Computed values

formula	symmetry	system	method	remark	result
beta-Ti₂Se	-	T/K = 600	r2SCAN meta-GGA	metallic, and in good metals electrons carry most of the heat; the lattice part leaves out scattering by electrons, so may be too high	lattice thermal conductivity (κ_l) along [100] 3.0 W/m-K; b-axis lattice thermal conductivity 5.5 W/m-K; phonon thermal conductivity parallel to c 3.7 W/m-K
CdZr₂	I4/mmm	-	r2SCAN meta-GGA	-	ħω_max 27 meV
ZnCaSrSbAs	Cmc2₁	conduction electrons	HSE06 with spin–orbit coupling	-	Seebeck coefficient S at T = 300 K and doping concentration 1e+18 cm⁻³ -388 μV/K; Seebeck coefficient S at T = 300 K and doping concentration 1e+19 cm⁻³ -199 μV/K; Seebeck coefficient S at T = 300 K and doping concentration 1e+20 cm⁻³ -61 μV/K
AlRhZrMg	F-43m	-	r2SCAN meta-GGA	-	stiffness coefficient c11 176 GPa; stiffness coefficient c12 112 GPa; stiffness coefficient c44 91.5 GPa
Cd₄TeSeS₂	I-42m	-	r2SCAN and r2SCAN+rVV10	-	static k value 10
MgAg₂P₂S₆	C2/c	-	r2SCAN+rVV10	-	hull distance 0.0 meV atom⁻¹; atomisation energy per atom 3.63 eV/atom; density ρ 3.60 g/cm³
CuZn3InS5	P1	holes	HSE06 with spin–orbit coupling	-	largest ratio of power factor to scattering time at 300 K 7.9 ×10¹⁰ W/(m K² s); largest ratio of power factor to scattering time at 600 K 20 ×10¹⁰ W/(m K² s); largest ratio of power factor to scattering time at 900 K 28 ×10¹⁰ W/(m K² s)
ScBaS₂F	P4/mmm	hole-type charge carriers	HSE06 with spin–orbit coupling	-	Seebeck coefficient S at T = 900 K and doping concentration 1e+18 cm⁻³ 625 μV/K; Seebeck coefficient S at T = 900 K and doping concentration 1e+19 cm⁻³ 428 μV/K; Seebeck coefficient S at T = 900 K and doping concentration 1e+20 cm⁻³ 243 μV/K; Seebeck coefficient S at T = 900 K and doping concentration 1e+21 cm⁻³ 123 μV/K
AuK₂P	Cmcm	-	r2SCAN with spin–orbit coupling	The undoped crystal's own electrons and holes change the coefficient by 10 μV/K or more up to 10¹⁹ per cm³ at 900 K, and the second set's often at heavier doping and lower temperature too. Those values hang on the gap, and on giving electrons and holes the same relaxation time. r2SCAN usually makes a gap too narrow. HSE06 gives these bands a gap of 1.41 eV	S_undoped(600 K) with DOS scattering -873 μV/K; S_undoped(900 K) with DOS scattering -580 μV/K
Sn₂PdFeNb₂	I-42d	hole-type charge carriers	HSE06 with spin–orbit coupling	-	largest ratio of power factor to scattering time at 300 K 16 ×10¹⁰ W/(m K² s); largest ratio of power factor to scattering time at 600 K 38 ×10¹⁰ W/(m K² s); largest ratio of power factor to scattering time at 900 K 60 ×10¹⁰ W/(m K² s)
Ca₄Sb₂S	I-42d	-	HSE06 with spin–orbit coupling	-	intrinsic S at 900 K 416 μV/K
HoPS₄	I4₁/acd	T/K = 600	r2SCAN meta-GGA	-	Λ_median of heat-carrying phonons 24 nm; v_median of heat-carrying phonons 2.4 km/s; τ_median of heat-conducting phonons 9.7 ps
InScO₃	R-3	T/K = 300	r2SCAN meta-GGA	-	50% thermal conductivity accumulation frequency 67 cm^-1; 90% thermal conductivity accumulation frequency 181 cm^-1
IrBiAc₂O₈	P-1	-	r2SCAN meta-GGA	-	r.m.s. amplitude of vibration of bismuth parallel to the a axis at 298 K 0.081 Å; Bi rms displacement from equilibrium along b, ⟨u_b²⟩^(1/2), at 298 K 0.074 Å; Bi c-axis RMS displacement at 298 K 0.058 Å; r.m.s. amplitude of vibration of actinium parallel to the a axis at 298 K 0.088 Å; Ac rms displacement from equilibrium along b, ⟨u_b²⟩^(1/2), at 298 K 0.073 Å; Ac c-axis RMS displacement at 298 K 0.076 Å
SrFe3(PO4)3	Imma	at 600 K	r2SCAN+U	-	cubic anharmonicity of the forces at classical thermal amplitudes as a percentage of the harmonic term 19; percentage contribution of four-phonon processes to the scattering of heat-carrying phonons 11; coherences' conductivity κ_C as a percentage of total lattice thermal conductivity 28
Gd₂B₄O₉	P-1	-	r2SCAN and HSE06	-	static k value 11